DFT results

[r2SCAN+rVV10] α-quartz SiO₂(0001) slab at a geminal hydroxyl coverage of 9.7 OH/nm², etch step (*O)SiF3 + NH3(g) → *OH + SiF3(NH2)(g) (NH3 breaking the last Si-O back bond; once the site has reacted with 1 HF), in-plane cell area of 1.44 nm²: O–H distance of the newly created bond at the product geometry = 0.97 angstrom